First-principles data

Al4Sb3As in P-43m, vanadium (V, which isn't a vacancy) on Al's site, an ordered alloy by DD-RSH-CAM (remark: this method missed its lab check) → highest stable charge 0.00 e, lowest stable charge -1 e
anatase TiO2 co-doped with 1 Dy and 1 Ta on Ti sites per 16 formula units, space group P1, fully optimized lattice, most stable atomic arrangement found, axes referred to ideal anatase with a ≤ b by DFT-LDA (remark: not checked against measurements; includes local shifts around the defects) → mean polar displacement of Ti along a 0.001 Å, mean polar displacement of Ti along b 0.015 Å, mean polar displacement of Ti along c 0.002 Å